With r2SCAN + SOC, we obtain for schmitterite (O5TeU) a VB spin splitting of 0.00 meV, a valence-band spin-splitting constant of 0.00 eV Å, a conduction-electron spin splitting of 0.00 meV and a spin-splitting coefficient αCB of 0.00 eV Å.

With r²SCAN, we obtain for Sc2Zn3Zr in #123 an unsigned quadrupole coupling constant (QCC) of Zr of 10.9 MHz and a highest NQR transition frequency for Zr of 3.28 MHz.

With r²SCAN, we obtain for AuBaLa in #63 a formation energy of -0.50 eV atom⁻¹.

Calculations on CuPdTi in #107 with r²SCAN yield a DOS at EF of 0.52 per eV per atom.

With r²SCAN, we obtain for HfNi9V2 in #123 a mean Bader charge on hafnium atoms of 1.59 e, a mean Bader charge on vanadium atoms of 1.14 e and a mean Bader charge on nickel atoms of -0.43 e.

With r²SCAN, we obtain for HoInMg in #189 a spectral reflectance R(λ) at 450 nm of 56 %, a spectral reflectance R(λ) at 550 nm of 60 %, a spectral reflectance R(λ) at 633 nm of 62 % and a spectral reflectance R(λ) at 650 nm of 62 %.

With r2SCAN+U shifted to the HSE06 gap, we obtain for CrLaO6Ru in #2 a principal refractive index at 589 nm (axis inclined 25° to c) of 2.39, a refractive index at 589 nm for light polarized at 55° to b of 2.90 and a refractive index n at 23° from [100] (λ = 589 nm) of 3.15.

Calculations on Cr2CuRh9 in #123 with r²SCAN yield an elastic stiffness constant C11 of 362 GPa, an elastic stiffness constant C12 of 182 GPa, an elastic stiffness constant C13 of 177 GPa, an elastic stiffness constant C33 of 362 GPa, an elastic stiffness constant C44 of 168 GPa and an elastic stiffness constant C66 of 172 GPa.

Calculations on B2Co2Y in #2 with r²SCAN yield a DOS at EF of 0.40 per eV per atom.

With r²SCAN, we obtain for K2HgTiO4 in C2 a hole band mass in a direction inclined at 11° to [100] of 1.0 m₀, a m*h,b of 2.5 m₀ and a hole mass 11° off the ab-plane normal of 7.7 m₀.

With r²SCAN, we obtain for Ni3Pt12Ru in #123 a Ni 3d PDOS at EF (states/eV/Ni atom) of 1.77, a Ru 4d PDOS at EF (states/eV/Ru atom) of 1.16 and a Pt 5d PDOS at EF (states/eV/Pt atom) of 0.96.

Calculations on MgCo4B4 in P42/nmc with r²SCAN yield a calculated density of 6.23 g/cm3.

With r²SCAN, we obtain for Co8In in #139 an ωp of 5.36 eV, a square root of the mean-square Fermi velocity of 4.78 ×10⁵ m/s, an interconnect figure of merit ρλ of 11.1 ×10⁻¹⁶ Ω m², a minimum unscreened plasma frequency of 4.94 eV, a max. plasma freq. of 6.10 eV and a resistivity–mean free path product along the best axis of 7.01 ×10⁻¹⁶ Ω m².

With r²SCAN, we obtain for CoGa3Zr2 in #194 an ε2^inter(3 eV) of 17 and an ε2^inter(5 eV) of 14.

Calculations on Rh2SrV in #123 with r²SCAN yield a volume of 17.7 Å^3/atom.

Calculations on CuNi9Ta2 in #123 with r²SCAN (remark: metallic, and in good metals electrons carry most of the heat) yield a ratio of bulk modulus to shear modulus of 2.29, a P-wave velocity VP of 5.63 km s⁻¹, a vt of 2.96 km s⁻¹, a Debye-averaged speed of sound of 3.31 km s⁻¹, a ΘD of 435 K and a minimal lattice thermal conductivity (k_min) of 1.3 W/m-K.

Calculations on GeTe3V in #2 with r2SCAN+rVV10 yield a net magnetic moment μ of 0.00 μ_B/atom.

With r²SCAN, we obtain for MoRu5 in #8 a spectral reflectance R(λ) at 450 nm of 68 %, a spectral reflectance R(λ) at 550 nm of 68 %, a spectral reflectance R(λ) at 633 nm of 67 % and a spectral reflectance R(λ) at 650 nm of 67 %.

With r²SCAN, we obtain for Au4Ga2La3 in #12 a CIELAB lightness L* of 79, a CIE a* of 1, a CIE 1976 b* coordinate of 10 and a C* (CIELAB color) of 10.

Calculations on O6PaRbW in #74 with HSE06 yield a calculated band-gap energy of 3.37 eV.

Calculations on Ag2BaF6Zn in #14 with r²SCAN yield an effective mass of electrons of 0.50 m₀.

Calculations on K2O6PuSi2 in #166 with r²SCAN yield a distance between the nearest silicon and oxygen atoms of 1.63 Å, a distance between the nearest plutonium and oxygen atoms of 2.23 Å and a distance between the nearest potassium and oxygen atoms of 2.99 Å.

Calculations on Na3Se6TaTl2 in #12 with r2SCAN+rVV10 yield an unscreened Drude plasma energy of 1.96 eV, a minimum unscreened plasma energy over polarizations of 0.30 eV, an energy of the lowest-lying plasmon of 14.20 eV, an absorptance averaged over the solar spectrum in the opaque limit of 62 %, a visible light transmittance of a 10 nm film of 61 % and a hyperbolic bandwidth of 0.55 eV.

Calculations on B2O6RbSb in #9 with r²SCAN yield an average Bader volume of Rb of 23.6 Å³, an average Bader volume of Sb of 8.7 Å³, an average Bader volume of B of 1.7 Å³ and an average Bader volume of O of 15.4 Å³.

Calculations on Dy5Mg24 in #217 with r²SCAN (remark: metallic, and in good metals electrons carry most of the heat) yield a ratio of bulk modulus to shear modulus of 1.75, a P-wave velocity VP of 4.75 km s⁻¹, a vt of 2.70 km s⁻¹, a Debye-averaged speed of sound of 3.00 km s⁻¹, a ΘD of 308 K and a minimal lattice thermal conductivity (k_min) of 0.67 W/m-K.

Calculations on Ba3MoO8Ti in #160 with HSE06 yield a calculated min. direct gap of 4.22 eV and a calculated band gap with SOC of 4.15 eV.

Calculations on Ti3RuTe6 in R-3 with r²SCAN yield a compression modulus of 56 GPa.

Calculations on LiWCl6 in P1 with r2SCAN+U+rVV10 yield an elastic stiffness constant C44 of 11.0 GPa, an elastic stiffness constant C55 of 11.0 GPa, an elastic stiffness constant C66 of 11.2 GPa, an elastic stiffness constant C14 of 1.3 GPa, an elastic stiffness constant C15 of -1.5 GPa and an elastic stiffness constant C16 of -2.5 GPa.

With r²SCAN, we obtain for Sc5MgCu4 in P4/mmm a reflectance dip wavelength of 440 nm and a reflectance R(λ_dip) of 31 %.

Calculations on La3Y2Ge3 in P63/mcm with r²SCAN yield a per-atom electron population of the occupied Ge(4s) states of 1.4, a mean energy of the filled germanium 4s states measured from the Fermi level of -8.03 eV, a per-atom electron population of the occupied Ge(4p) states of 3.1 and a mean energy of the filled germanium 4p states measured from the Fermi level of -1.89 eV.

With r²SCAN, we obtain for Na6P4S16Sr3 in #160 an effective mass of electrons of 1.60 m₀.

Calculations on CsLiMnS2 in #119 with r²SCAN yield an energy above the ground-state hull of 0.0 meV per atom, an E_coh of 3.70 eV atom⁻¹ and a calculated density of 3.58 g/cm3.